TASK gives a freestanding sheet of monoclinic CrAlSe3 in P21/m, No. 11 (2 layers) an electron affinity of 5.15 eV. LDA predicts that a (11-20)-oriented film of BeZnS2 (about 7 Å thick ({110} on the underlying cubic axes), with O for the outermost S) has an electron affinity of 3.75 eV. r2SCAN+D3(BJ)-ATM+SOC gives the (010) surface of Ga2SSeTe in Cm (7.8 Å film) an electron affinity of 3.78 eV. HISS gives the (100) surface of ScCuOS in P4/nmm (14.4 Å film) (remark: doubtful: the cells may differ in a second way, such as a distortion that only some of them made, so their differences needn't come from the stated change) an electron affinity of 1.92 eV. r2SCAN gives the (100) facet of dreyerite (BiVO4) (7.3 Å film) an electron affinity of 4.24 eV. WC gives the (11-20) facet of trigonal AlGaN2 in P3m1, No. 156 (4.7 Å film) an electron affinity of 3.81 eV. optB88-vdW predicts that the (001) facet of orthorhombic LaCrS3 in Pnma, No. 62 (19.4 Å film) has an electron affinity of 4.45 eV. HISS predicts that the (100) surface of FrNa2SbS4 in I-42m (11.0 Å film) has an electron affinity of 3.01 eV. TASK predicts that P substituting for S (next to 1 Hf and 2 Sn) in a sheet of HfSnS4 (6.25% P) (remark: doubtful) has an electron affinity of 5.83 eV. TASK gives Te substituting for I in a sheet of InPbClI2 (25% Te) (remark: doubtful) an electron affinity of 4.27 eV. rSCAN predicts that a freestanding sheet of trigonal AsSeCl in P3m1, No. 156 (2 layers) (remark: doubtful) has an electron affinity of 4.08 eV. HSEsol gives the (010) facet of monoclinic MgCd3SSe3 in Cm, No. 8 (6.4 Å film) an electron affinity of 3.66 eV. LDA gives the (100) facet of tetragonal AgCd2AlSe4 in I-42m, No. 121 (6.0 Å film) an electron affinity of 4.70 eV. PBEsol+U gives the (110) facet of triclinic V2AgO6 in P-1, No. 2 (9.9 Å film) an electron affinity of 6.46 eV. HISS gives the (100) facet of orthorhombic GaAl4PSb4 in Imm2, No. 44 (4.3 Å film) an electron affinity of 3.57 eV. r2SCAN+D3(BJ)-ATM predicts that the (100) facet of orthorhombic ScIn3GaN5 in Imm2, No. 44 (6.9 Å film) (remark: doubtful: the cells may differ in a second way, such as a distortion that only some of them made, so their differences needn't come from the stated change) has an electron affinity of 4.30 eV. vdW-DF3-opt1 gives the (010) facet of orthorhombic Sc2S3 in Fddd, No. 70 (10.3 Å film) an electron affinity of 4.62 eV. HSE06 predicts that the (110) facet of tetragonal Fe2HfF8 in I-42m, No. 121 (10.4 Å film) has an electron affinity of 3.50 eV. HSE06 gives a (11-20) film of Cs4KH5 (about 9 Å thick (on the ordered crystal's own axes), with Li for the outermost Cs) an electron affinity of 0.78 eV. rVV10 gives a freestanding sheet of monoclinic AgNCO in P21/m, No. 11 (2 layers) an electron affinity of 4.67 eV. HSE12 predicts that the (11-20) facet of rhombohedral BaSnO3 in R-3, No. 148 (5.7 Å film) has an electron affinity of 2.13 eV. As measured, BaSnO3 (Pm-3m) has an electron affinity of 3.91 eV. HSE06 gives the (101) facet of tetragonal BaNiAuP in P4/nmm, No. 129 (3.7 Å film) (remark: doubtful: this k-mesh is coarse for a metal) an electron affinity of 3.95 eV. HSE06 predicts that the (001) facet of orthorhombic Al2GeO5 in Cmcm, No. 63 (4.7 Å film) has an electron affinity of 2.60 eV. LDA predicts that a freestanding sheet of monoclinic SnI2 in C2/m, No. 12 (2 layers) has an electron affinity of 4.20 eV. SOGGA predicts that the (11-20) facet of rhombohedral CdHgO2 in R-3m, No. 166 (3.5 Å film) has an electron affinity of 4.32 eV. vdW-DF-C09 gives a sulfur dopant on an iodine site in a sheet of Ca2MnI6 (1 in 24) (remark: doubtful) an electron affinity of 5.47 eV. HSEsol gives a freestanding sheet of rhombohedral MnPt3O8 in R-3m, No. 166 (2 layers) (remark: not the ground state) an electron affinity of 5.86 eV. rev-vdW-DF2 predicts that a (001)-oriented film of CaTiF6 (about 8 Å thick, with H for the outermost F) has an electron affinity of 4.40 eV. HISS gives a freestanding sheet of monoclinic SbSeCl in C2/m, No. 12 (1 layer) an electron affinity of 4.68 eV. r2SCAN+rVV10 gives the (11-20) surface of MgSc2MnO6 in R-3 (7.9 Å film) an electron affinity of 4.37 eV. HSE06 gives the (010) facet of monoclinic Ga4NP2As in Cm, No. 8 (5.6 Å film) an electron affinity of 4.44 eV. MS-PBEl gives the (100) facet of monoclinic ZnSb2 in P21/c, No. 14 (9.8 Å film) an electron affinity of 3.64 eV.